[B2GP-PLYP-D3(BJ)//ωB97X-D3(BJ)] gas-phase atomization of BI to B + I (remark: not checked against measurements): BDE(0 K) = 3.31 eV